Computed values

DFT (r2SCAN) predicts that an O atom (bonded to 2 In and 1 Ga; 3.04 Å from the defect) at interstitial H (charge -1; as a hydroxyl; nearest metals Ga at 2.3 Å, Ga at 2.8 Å, In at 3.3 Å, In at 3.3 Å and In at 3.6 Å) in amorphous InGaZnO4 cooled from the melt at 270 K/ps (remark: not checked against measurements; a learned potential made the glass; metals trap two of the electrons, and in HSE06 such forms are almost never as stable as charge +1; without the cell's charged background, about 0.2 eV higher per unit of positive charge; with the core hole its sign may differ) has an initial-state O 1s core-level binding energy shift relative to the O average in the defect-free film of -0.26 eV and an initial-state ΔBE(O 1s) vs. the same atom without the defect of 0.01 eV.